At the hybrid DFT (HSE06) level, the La4N2Se2S(20-1) surface [C2/m, #12] (terminated by a half-occupied layer of S, with La beneath, from the bulk band edges) shows an electron affinity (EA) of 3.43 eV. According to r²SCAN+rVV10 with HSE06 band edges, Tm on Cd's site in RbCdCl3 [Pnma] (remark: further charges may be stable) has a ZPL (h⁺ capture at q = 0) of 3.99 eV, a Franck-Condon shift dFC for capture of a hole by a center of charge 0 of 1.31 eV, a mean energy of the phonons coupled to hole capture by a centre of charge 0 of 21 meV, a Huang–Rhys factor S (lower bound, hole capture, q = 0) of 61.1, a classical hole capture barrier from the configuration coordinate diagram (initial charge 0) of 1.38 eV and an emission peak energy for radiative hole capture in charge state 0 of 2.68 eV. At the hybrid DFT (HSE06) level, the (110) surface of CdZnS2 [I-42d] (ending in S over CdZn, from the bulk band edges) shows an ionization potential (IP) of 6.70 eV. According to r²SCAN with HSE06 band edges, O vacancy in La3CuO2S3 [Pnma] (site 4c at 0.43 0.25 0.49, in the growth that favours it most) has a defect formation enthalpy with the Fermi energy at midgap of 1.68 eV. According to r²SCAN with HSE06 band edges, Al_Zr in SrZr(PO4)2 [P-1, #2] (remark: further charges may be stable) has a no. of unpaired e⁻ (charge 0) of 1 and a no. of unpaired e⁻ (charge -1) of 0.00. According to hybrid DFT (HSE06), the Cu2GeO3(010) surface [Cc, #9] (O-terminated, with Cu beneath, from the bulk band edges) has an electron affinity (EA) of 4.30 eV. At the DFT (r2SCAN) level, the ErMn2Si2(001) surface [I4/mmm, #139] (terminated by a half-occupied layer of Er, with Si beneath) shows a change in distance of the outermost Er atoms from the slab midplane on relaxation of -0.28 Å. At the DFT (r2SCAN) level, the (110) surface of NaSbF6 [Fm-3m] (ending in 2 F over NaSbF2) shows a change in distance of the outermost F atoms from the slab midplane on relaxation of 0.01 Å. At the DFT (r2SCAN) level, a nearest-neighbor V_Zr–Ge_Zr pair in m-ZrO2 (remark: the host may rearrange around Ge_Zr–v_Zr(-2); the host may rearrange around v_Zr(-2); v_Zr can rearrange into a lower defect) shows a complex binding energy (positive = bound) for Ge_Zr (q = 0) + V_Zr (q = -2) -> (Ge_Zr–V_Zr) (q = -2) of 0.90 eV. According to DFT (r2SCAN), the Ca5Ge3O11(001) surface [P-1, #2] (terminated by 2 O, with Ca, a half-occupied layer of Ca and Ge beneath, from the bulk band edges) has an electron affinity (EA) of 1.31 eV. At the DFT (r2SCAN) level, the (031) surface of SrFe2OS2 [Pmmn] (ending in half a plane of O over 2 S) shows a change in distance of the outermost O atoms from the slab midplane on relaxation of -0.17 Å. At the r²SCAN with HSE06 band edges level, Sn vacancy in Sr4Hf3SnO12 [P-1] shows a ZPL position for electron capture by a center of charge 0 of 4.01 eV, a Franck–Condon shift for electron capture at charge 0 of 3.32 eV, an average vibrational quantum for electron capture by a centre of charge 0 of 47 meV, a Huang–Rhys factor S (lower bound, electron capture, q = 0) of 71.3 and a classical activation energy for non-radiative electron capture by a centre of charge 0 of 0.04 eV.